{"compound": "FeO", "space_group": "P42/mmc", "system": "on the lattice of CuO", "method": "CHGNet 0.3.0 (machine-learned potential)", "lowest ω_opt(Γ) (< 0 if imaginary) [cm^-1]": 78.84}